DFT results

(Na, Nb) co-substituted perovskite CaTiO₃ (1 Na on Ca sites and 1 Nb on Ti sites per 8 formula units), single stress-free SQS cell, P1
functional: PBEsol
remark: not checked against measurements
lowest Γ-point optical phonon frequency (40-atom cell, no LO-TO splitting): 59 cm-1
highest optical phonon frequency at q = 0 (40-atom cell, no non-analytical correction): 826 cm-1

8-formula-unit perovskite CaTiO₃ cell containing 2 Bi in place of Ca and 1 vacant Ca site, most stable of the arrangements considered, mechanically free, symmetry Pm
functional: PBEsol
remark: not checked against measurements
lowest Γ-point optical phonon frequency (39-atom cell, no LO-TO splitting): 57 cm-1
highest optical phonon frequency at q = 0 (39-atom cell, no non-analytical correction): 805 cm-1

perovskite SrZrO₃:Sn (4 Sn_Zr per 8 f.u.), one SQS supercell relaxed to zero stress, P1̄ symmetry
functional: PBEsol
remark: not checked against measurements
lowest Γ-point optical phonon frequency (40-atom cell, no LO-TO splitting): 71 cm-1
highest optical phonon frequency at q = 0 (40-atom cell, no non-analytical correction): 773 cm-1

anatase TiO2 with 1 Dy for Ti and 1 interstitial H in 16 formula units, lowest arrangement found, stress-free, space group Pm
functional: PBEsol
remark: not checked against measurements
lowest Γ-point optical phonon frequency (49-atom cell, no LO-TO splitting): 54 cm-1
highest optical phonon frequency at q = 0 (49-atom cell, no non-analytical correction): 3434 cm-1

perovskite BaTiO₃:C (1 C_Ti per 8 f.u.), space group R3m, zero stress
functional: PBEsol
remark: not checked against measurements; functionals give different forms of the perovskite cell
lowest Γ-point optical phonon frequency (40-atom cell, no LO-TO splitting): 86 cm-1
highest optical phonon frequency at q = 0 (40-atom cell, no non-analytical correction): 1379 cm-1